Computed values

formula	system	method	remark	ΔZPE of the forward barrier for H [eV]	ZPE correction to the forward barrier (D) [eV]	ΔZPE of the reverse barrier with hydrogen [eV]	zero-point energy correction to the reverse barrier for deuterium [eV]	zero-point energy of the products minus that of the reactants, with hydrogen [eV]	ΔE_ZPE (reaction, D) [eV]
Si3≡C• adatom over a second-layer C near the polar-face nitrided SiO2/4H-SiC interface	0.5 Å into the amorphous SiO2 from interface 1, the Si face, (0001), of 4H-SiC against nitrided SiO2, total charge -1, reaction: C-H + H in a bond of the channel → bare C + H2	r²SCAN	one path at one site in one model; the bonds that change differ from those named; a lower spin state wasn't relaxed; only H's modes are counted; the same calculation in HSE06 missed its lab check	-0.213	-0.151	-0.050	-0.035	-0.163	-0.115